compound; case; method; remark; segregation energy from a substitutional site in bulk Mo (negative if bound) (most stable site) [eV]
In at the Σ7 (321)[-111] symmetric tilt grain boundary in bcc Mo; one solute atom per 0.93 nm²; r2SCAN meta-GGA; this method missed its lab check; -0.91